DFT results

tetragonal SnO (space group P4/nmm, tetragonal), Sb_{i} diffusion, charge state -1 | DFT-HSE06 | ΔEm for migration in the (0 0 1) plane: 0.68 eV
TiO2, Zr migration by the vacancy mechanism, rutile, on Ti's site, paired with a vacancy of Ti, charge -4 | DFT-r2SCAN (remark: this method missed its lab check) | Em along [0 0 1]: 2.09 eV
WS2 (space group P63/mmc), Cl migration by the vacancy mechanism, bulk 2H, on S's site, paired with a vacancy of S, charge +1 | DFT-r2SCAN (remark: At the highest saddle the closed shell isn't the lowest electronic state) | migration energy barrier E_mig (for transport at least along [1 0 0]): 3.24 eV | energy of the highest saddle point for an impurity jump: 2.97 eV | migration barrier ΔEm in all three dimensions (upper limit): 5.35 eV
aluminum titanium nitride (AlTi4N3) (space group P63/mmc, hexagonal), V_{N} migration, path: the easiest | r2SCAN on a learned potential's paths | diffusion energy barrier: 3.91 eV
zircon-type ZrSiO4 (space group I41/amd, tetragonal), Sn_{i} diffusion, charge state +4 | DFT-r2SCAN (remark: In r2SCAN a form with the displaced host atom further from the guest, or the host further rearranged, lies up to 0.6 eV below the lowest compact form) | Em along [0 0 1]: 0.63 eV | migration barrier ΔEm in all three dimensions (upper limit): 1.39 eV
rock salt TiC (space group Fm-3m, cubic), N_{i} diffusion | DFT-r2SCAN | migration barrier in all three dimensions: 2.90 eV
diamond-cubic C, Au_{i} diffusion, charge state -1 | DFT-HSE06 | migration energy for three-dimensional diffusion: 7.48 eV
ordered zinc blende SiGe, H_{i} diffusion, charge state +1 | RPA+ on r2SCAN's orbitals | migration energy for three-dimensional diffusion: 0.63 eV